Within r2SCAN+SOC, a neutral V_{Zr} center in Zr2Cr3Si in P6_3/mmc (36-atom cell, from the pure elements) (remark: doubtful: it includes the strain energy of another functional's geometry) is found to have a formation energy of 3.74 eV.
Within DFT-PBEsol, a neutral As_{Mn} center in H2MnAsO5 in C2/c (36-atom cell, from the pure elements) (remark: not the ground state) is found to have a formation energy of 2.36 eV.
Within DFT-HSE06, a neutral Al vacancy in Ti4AlC2S in P-6m2 (32-atom cell, from the pure elements) (remark: doubtful: it includes the strain energy of another functional's geometry) is found to have a formation energy of 3.20 eV.
A neutral V_{Pd} center (site 2 of 3) in CaPd6Cu6 in C2/m (26-atom cell, from the pure elements) was studied in DFT-r2SCAN, where its formation energy equals 1.44 eV.
Within DFT-PBEsol, a neutral V_{Zr} center (site 3 of 3) in Zr3MoSi2 in Pmc2_1 (24-atom cell, from the pure elements) is found to have a formation energy of 3.46 eV.
Within r2SCAN+D4, a neutral V_{As} center (site 3 of 5) in Ga5AlPAs5 in Cm (36-atom cell, from the pure elements) (remark: doubtful: it includes the strain energy of another functional's geometry) is found to have a formation energy of 4.01 eV.
Within PET-OMat-S (machine-learned potential), a neutral Ga_{i} center in Y8GaAl2 in P-1 (33-atom cell, from the pure elements) is found to have a formation energy of -0.54 eV.
A neutral H_{i} center in alpha-PbO2-type MnF2 (24-atom cell, F-rich) was studied in DFT (LDA) (remark: doubtful: it includes the strain energy of another functional's geometry), where its formation energy equals 1.52 eV.